DFT results

Q: What does SevenNet-l3i5 (machine-learned potential) give for ZnPbHgSnS4 (space group Pmm2)?
A: The highest zone-centre vibration of the computed cell is 255.6 cm⁻¹.

Task: estimate the HSE06 result for Li6YLuAs4 (space group C2/m).
Answer: highest zone-centre vibration of the computed cell 468.2 cm⁻¹ and energy of mixing from Li3YAs2 and Li3LuAs2 in the P-3m1 structure 0.686 meV/atom

Task: estimate the r2SCAN result for Ba4AsBr4Cl (space group Immm).
Answer: highest zone-centre vibration of the computed cell 155.3 cm⁻¹ and energy of mixing from Ba4AsBr5 and Ba4AsCl5 in the Immm structure 6.598 meV/atom

Q: What does r2SCAN give for Tl2PbBr2I2 (space group C2/m)?
A: The highest zone-centre vibration of the computed cell is 120.3 cm⁻¹.

Q: What does MACE-MPA-0 (machine-learned potential) give for stannite-type Cu2HgSnSe4?
A: The highest zone-centre vibration of the computed cell is 201.7 cm⁻¹.

Q: What does r2SCAN give for Ra2AsPH2 (space group Pm) (remark: doubtful: two programs disagree under PBEsol)?
A: The highest zone-centre vibration of the computed cell is 2214 cm⁻¹.

Task: estimate the SevenNet-0 (machine-learned potential) result for La3PbO2 (space group Fmmm).
Answer: highest zone-centre vibration of the computed cell 341.3 cm⁻¹

Q: What does LDA give for Cs2CaICl3 (space group Immm)?
A: The highest zone-centre vibration of the computed cell is 296.8 cm⁻¹.

Task: estimate the EAM (force field) result for PtAu3Al8 (space group Pm-3m).
Answer: highest zone-centre vibration of the computed cell 236.3 cm⁻¹ and energy of mixing from AuAl2 and PtAl2 in the Fm-3m structure 36.94 meV/atom

Task: estimate the r2SCAN+rVV10 result for PbHgS2 (space group P21/m) (with the lattice vectors of PbSnS2).
Answer: highest zone-centre vibration of the computed cell 251.4 cm⁻¹

Q: What does CHGNet 0.3.0 (machine-learned potential) give for ScAu4 (space group C2/m)?
A: The highest zone-centre vibration of the computed cell is 165.1 cm⁻¹.

Q: What does HISS give for V2O5 (space group P-1) (at 12 GPa)?
A: The highest zone-centre vibration of the computed cell is 1100 cm⁻¹.